Computed values

Calculations on a surface Hf atom (bonded to 6 O, and to O of the adsorbate; 1.8 Å below the adsorbate-free surface's top heavy atom; one of 2 alike) beside reacted tBuCOOH (split into C5H9O2 (on Hf) and H (on O)) on hydroxylated m-HfO$_2$($\bar{1}$11) with terminal and bridging OH coverages of 2.3 and 2.3 nm⁻² (surface coverage 0.76 nm⁻²) with r²SCAN on r²SCAN+rVV10 geometries (remark: other products may be lower) yield a ground-state q$_{Bader}$(Hf) of 2.67 e and a Bader charge of Hf with the core hole (hole charge included) of 2.82 e.